At the DFT (PBE) level, the neutral C self-interstitial in Nb2CSn MAX phase [P63/mmc, no. 194] (32-atom cell, from the pure elements) (remark: doubtful: it includes the strain energy of another functional's geometry) shows a defect formation enthalpy ΔHf of 3.24 eV.